DFT results

Formula  Symmetry  Method  Result
A15 tantalum metal  -  DFT-r2SCAN  formation energy 0.0 eV per atom
AgCrHfS<sub>4</sub>  P2  DFT-r2SCAN  band centre from the valence band top (filled shells, S 3p) -2.98 eV